Computed values

ZrRuNiSi2 [I-4m2] by PET-OMAD-S (machine-learned potential) → volume 14.3 A^3/atom